DFT results

Crystal  Case  Theory  Remark  Base-10 logarithm of the per-site net rate in s⁻¹ at 250 °C, assuming no competing reactions  Base-10 logarithm of the per-site net rate in s⁻¹ at 400 °C, assuming no competing reactions  Base-10 logarithm of the per-site net rate in s⁻¹ at 550 °C, assuming no competing reactions
amorphous SiO₂ with 4.1×10¹⁴ OH/cm²  reaction O-[C3H9Si]* + WCl5 → O-WCl4* + [C3H9Si]Cl at a full inhibitor layer of (dimethylamino)trimethylsilane (bound by SiMe3(NMe2) + H* → SiC3H9* + C2H7N; 2.8 per nm²), less one molecule per cell,, at a gas pressure of 10 Pa, in a 1.45 nm² simulation cell  transition-state theory on rev-vdW-DF2//r2SCAN+rVV10  not checked against measurements; an unconfirmed saddle; one patch of a glass that a learned potential made; the slab has a lower form; with estimated vibrations  -11.6  -9.1  -7.5